First-principles data

Crystal, Symmetry, Functional, Shear modulus [GPa], Young's modulus [GPa]
yttrium bismuth sulfide (YBiS3), #62, r2SCAN+rVV10, 31, 80
Ti3SiB5, #63, r2SCAN, 213, 490
copper magnesium zinc telluride (Cu2Mg9Zn14Te24), #6, r2SCAN, 20, 52
molybdenum osmium gallium silicide (Mo5OsGaSi), #99, PBEsol, 115, 300
GdBiV5O14(PO4), #1, r2SCAN, 18, 44
Ag2CdSnTe2Se2, #42, r2SCAN+rVV10, 12, 33
Os3Ge4As3, Im-3m, r2SCAN, 119, 291
InSbO4 (indium antimonate), #109, r2SCAN, 75, 198
FeIr8, I4/mmm, r2SCAN, 204, 511
Th-Ag-Bi compound Th5Ag2Bi, #140, r2SCAN, 12, 35
Tl3Ga5O12, P21, r2SCAN, 46, 119
Rh2InAl, Fm-3m, r2SCAN+rVV10, 62, 168